methylated a-SiO2 representing SiOCH, with surface densities of 2.8 nm⁻² for Si-CH3 and 1.4 nm⁻² for OH, reaction O-H* + acetone → O-(acetone·H)*, 10 Pa gas pressure, 1.45 nm² cell
functional: transition-state theory on optB88-vdW//r²SCAN+rVV10
remark: r2SCAN+rVV10 missed its lab check on sticking probabilities; one patch of a glass that a learned potential made; the slab may have a lower form
Arrhenius activation energy of the reaction from the adsorbed state (250 °C): 1.77 eV
log10 of the rate constant of the reaction from the adsorbed state in s⁻¹ (250 °C): -5.0
log10 of the reverse rate constant in s⁻¹ (250 °C): 2.3
log10 of the forward rate per site in s⁻¹, ignoring the reverse reaction (250 °C): -8.9